MnFe2AuN in P4/mmm, (101) surface, ending in half a plane of MnFe over FeAuN by DFT (r2SCAN) → surface energy 1.97 J/m2
C<sub>20</sub>H<sub>12</sub>FeN<sub>8</sub>Pd(001) surface in No. 2, outermost layer 2 H, subsurface N, from the bulk band edges by r2SCAN+rVV10 → electron affinity 3.33 eV
arsenopyrite-type RhP2 in P21/c, Si on P's site, site 4e at 0.17 0.12 0.81, in the growth that favours it most by r2SCAN with HSE06 band edges → formation energy with Fermi level in mid gap 0.65 eV
Pb<sub>4</sub>AuRb<sub>3</sub>(100) surface in No. 59, outermost layer Pb, subsurface Rb<sub>3</sub>AuPb<sub>2</sub>, from the bulk band edges by hybrid DFT (HSE06) → electron affinity 2.74 eV